We ran optB88-vdW//rev-vdW-DF2 on H transfer to the surface, AlH2(N(CH3)3)* → AlH(N(CH3)3)* + H*, on Al/Sc-terminated Al3Sc(111) (remark: the same calculation in rev-vdW-DF2 missed its lab check) and found that its ETS − EIS, with the adsorbed reactant as initial state is 0.45 eV. When the splitting of SiI2N(CH3)2* into N(CH3)2* and SiI2* on the NbSi2(10-12) surface with silicon as the outermost layer is calculated with RPBE//rev-vdW-DF2, the ETS − EIS, with the adsorbed reactant as initial state is 0.53 eV. When splitting of chemisorbed Rh(C2H4) into a rhodium adatom and adsorbed C2H4 on Rh(211) is calculated with rev-vdW-DF2 (remark: this method missed its lab check; the saddle is mainly another motion than the bond's breaking), the ETS − EIS, with the adsorbed reactant as initial state is 0.50 eV. We ran optB88-vdW//rev-vdW-DF2 on SiH2Cl2* → SiHCl2* + H* on Cu(111) (remark: the same calculation in rev-vdW-DF2 missed its lab check) and found that its ETS − EIS, with the adsorbed reactant as initial state is 0.05 eV and its transition-state level on the energy profile, with the gas-phase reactant as zero is -0.31 eV. We ran RPBE//rev-vdW-DF2 on the dissociation of adsorbed CH2CNHC into adsorbed CH2CNC and H on the Co/Si-terminated CoSi(100) surface and found that its ETS − EIS, with the adsorbed reactant as initial state is 1.40 eV. When the reaction SiHCH3* → SiCH3* + H* on Si-terminated ZrSi2(021) (axes c < a < b) is calculated with r2SCAN+rVV10//rev-vdW-DF2 (remark: the same calculation in rev-vdW-DF2 missed its lab check), the ETS − EIS, with the adsorbed reactant as initial state is 0.29 eV. When the splitting of CH3NC(CH3)NCH* into CH3NC(CH3)N* and CH* on the RuAl(100) surface with aluminum as the outermost layer is calculated with r2SCAN+rVV10//rev-vdW-DF2 (remark: the same calculation in rev-vdW-DF2 missed its lab check), the ETS − EIS, with the adsorbed reactant as initial state is 1.10 eV. We ran r2SCAN+rVV10//rev-vdW-DF2 on AlH–N(CH3)3 bond cleavage in adsorbed AlH(N(CH3)3), leaving AlH* and N(CH3)3*, on the Al/Ir-terminated (110) surface of IrAl (remark: the same calculation in rev-vdW-DF2 missed its lab check; a bond is so stretched that an adsorbate may be little more than its pieces; the saddle has no imaginary mode on a rigid slab) and found that its ETS − EIS, with the adsorbed reactant as initial state is 1.10 eV. We ran RPBE//rev-vdW-DF2 on the reaction Hf(NH2)Cl4* → Hf(NH2)Cl3* + Cl* on Hf/N-terminated HfN(100) (remark: the program warned about an electronic state) and found that its ETS − EIS, with the adsorbed reactant as initial state is 0.72 eV. We ran optB88-vdW//rev-vdW-DF2 on *Mo(HBr)(NH2)Br2 → *Mo(NH2)Br2 + *HBr on β-Mo2N(001) (Mo/N-terminated) (remark: the same calculation in rev-vdW-DF2 missed its lab check) and found that its ETS − EIS, with the adsorbed reactant as initial state is 0.43 eV. We ran rev-vdW-DF2 on the reaction CO2* → CO* + O* on Ni/Si-terminated NiSi(010) (axes b < a < c) (remark: this method missed its lab check) and found that its ETS − EIS, with the adsorbed reactant as initial state is 0.53 eV and its transition-state level on the energy profile, with the gas-phase reactant as zero is -0.49 eV. When the dissociation of adsorbed AlCl into adsorbed Al and Cl on Co(0001) is calculated with r2SCAN+rVV10//rev-vdW-DF2 (remark: the same calculation in rev-vdW-DF2 missed its lab check), the ETS − EIS, with the adsorbed reactant as initial state is 0.80 eV and the transition-state level on the energy profile, with the gas-phase reactant as zero is -2.27 eV. When the reaction COOH* → COH* + O* on W(110) is calculated with RPBE//rev-vdW-DF2, the ETS − EIS, with the adsorbed reactant as initial state is 0.28 eV. When the dissociation of adsorbed N2H4 into adsorbed NH2NH and H on the Ir(111) surface precovered with 1.2 MeCp ligands per nm² (1.61 nm² cell) is calculated with rev-vdW-DF2 (remark: this method missed its lab check on clean surfaces' barriers), the ETS − EIS, with the adsorbed reactant as initial state is 0.70 eV and the activation energy of the reverse reaction from the separately adsorbed products is 0.92 eV. We ran r2SCAN+rVV10//rev-vdW-DF2 on CH3OH* → CH3O* + H* on Mo(321) (remark: the same calculation in rev-vdW-DF2 missed its lab check) and found that its ETS − EIS, with the adsorbed reactant as initial state is 0.37 eV and its transition-state level on the energy profile, with the gas-phase reactant as zero is -0.83 eV. We ran RPBE//rev-vdW-DF2 on the reaction BC* → B* + C* on Al/Ni-terminated NiAl(110) (remark: the saddle has no imaginary mode on a rigid slab) and found that its ETS − EIS, with the adsorbed reactant as initial state is 1.29 eV. When the elementary step AlCl3I* + * → AlCl2I* + Cl* on Al3Ta(110) with Al termination is calculated with optB88-vdW//rev-vdW-DF2 (remark: the same calculation in rev-vdW-DF2 missed its lab check), the ETS − EIS, with the adsorbed reactant as initial state is 0.72 eV. When the reaction TiBr* → Ti* + Br* on N/Ti-terminated TiN(100) is calculated with r2SCAN+rVV10//rev-vdW-DF2 (remark: the same calculation in rev-vdW-DF2 missed its lab check; the top lies below the separated reactants or products), the ETS − EIS, with the adsorbed reactant as initial state is 1.03 eV. When the dissociation of CH2CHC* into CHCHC* and H* on N-terminated ε-TaN(10-11) is calculated with optB88-vdW//rev-vdW-DF2 (remark: the same calculation in rev-vdW-DF2 missed its lab check), the ETS − EIS, with the adsorbed reactant as initial state is 1.19 eV. When the reaction C2H2* → 2 CH* on Ni(111) is calculated with rev-vdW-DF2 (remark: this method missed its lab check), the ETS − EIS, with the adsorbed reactant as initial state is 1.07 eV and the transition-state level on the energy profile, with the gas-phase reactant as zero is -1.76 eV. We ran optB88-vdW//rev-vdW-DF2 on the reaction Ru(CH2CHCHCH2)(PhEt)* → Ru(CH2CHCCH2)(PhEt)* + H* on Ru(10-15) (PhEt: ethylbenzene) (remark: the same calculation in rev-vdW-DF2 missed its lab check) and found that its ETS − EIS, with the adsorbed reactant as initial state is 0.78 eV and its transition-state level on the energy profile, with the gas-phase reactant as zero is -3.67 eV. When splitting of adsorbed cyclo[CH(SiCl)CHCHCHCH] into adsorbed Cp and adsorbed SiCl on the Si-terminated (10-12) facet of TaSi2 is calculated with rev-vdW-DF2 (remark: this method missed its lab check), the ETS − EIS, with the adsorbed reactant as initial state is 0.70 eV. We ran rev-vdW-DF2 on the surface reaction IrF6* → IrF5* + F* on the Si-terminated IrSi(011) surface (axes b < a < c) (remark: this method missed its lab check; it probably has a faster way to split; the saddle is mainly another motion than the bond's breaking) and found that its ETS − EIS, with the adsorbed reactant as initial state is 0.15 eV and its transition-state level on the energy profile, with the gas-phase reactant as zero is -4.21 eV. We ran RPBE//rev-vdW-DF2 on the reaction Ti(N(CH3)2)2Cl* → Ti(N(CH3)2)2* + Cl* on Si-terminated C49-TiSi2(021) (axes a < c < b) and found that its ETS − EIS, with the adsorbed reactant as initial state is 0.34 eV. We ran RPBE//rev-vdW-DF2 on the reaction Sc(Me-amd)* → Sc* + Me-amd* on Sc/Si-terminated ScSi(010) (axes c < a < b) (Me-amd: N,N'-dimethylacetamidinate) (remark: the program warned about an electronic state) and found that its ETS − EIS, with the adsorbed reactant as initial state is 1.24 eV. When the surface reaction CHCHC_ads → CHC_ads + CH_ads on tetragonal WSi2(112), Si termination is calculated with rev-vdW-DF2 (remark: this method missed its lab check; a much lower path may exist), the ETS − EIS, with the adsorbed reactant as initial state is 2.28 eV. When the reaction TiBr* → Ti* + Br* on Al-terminated γ-TiAl(110) is calculated with r2SCAN+rVV10//rev-vdW-DF2 (remark: the same calculation in rev-vdW-DF2 missed its lab check; the energy of spin polarization is rev-vdW-DF2's; the slab's lower magnetic state isn't used), the ETS − EIS, with the adsorbed reactant as initial state is 1.01 eV. We ran RPBE//rev-vdW-DF2 on CHNH2* → CNH2* + H* on the Si-terminated (10-11) surface of hexagonal MoSi2 and found that its ETS − EIS, with the adsorbed reactant as initial state is 0.69 eV. When the reaction RhI3* → RhI2* + I* on Si-terminated MnP-type RhSi(011) (axes b < a < c) is calculated with optB88-vdW//rev-vdW-DF2 (remark: the same calculation in rev-vdW-DF2 missed its lab check), the ETS − EIS, with the adsorbed reactant as initial state is 0.11 eV and the transition-state level on the energy profile, with the gas-phase reactant as zero is -4.94 eV. We ran optB88-vdW//rev-vdW-DF2 on the dissociation of adsorbed RhCl(PF3) into adsorbed Rh(PF3) and Cl on the Al/Rh-terminated RhAl(110) surface (remark: the same calculation in rev-vdW-DF2 missed its lab check; the saddle has no imaginary mode on a rigid slab) and found that its ETS − EIS, with the adsorbed reactant as initial state is 0.32 eV. When the dissociation of adsorbed CH2NCCH into adsorbed CHCNCH and H on the Al/Co-terminated CoAl(110) surface is calculated with RPBE//rev-vdW-DF2, the ETS − EIS, with the adsorbed reactant as initial state is 0.42 eV and the transition-state level on the energy profile, with the gas-phase reactant as zero is -1.81 eV. When the elementary step *SiClOC(CH3)(CHC(CH3)(O)) → *SiOC(CH3)(CHC(CH3)(O)) + *Cl on the Si termination of PtSi(011) (cell axes b < a < c) is calculated with rev-vdW-DF2 (remark: this method missed its lab check), the ETS − EIS, with the adsorbed reactant as initial state is 0.41 eV.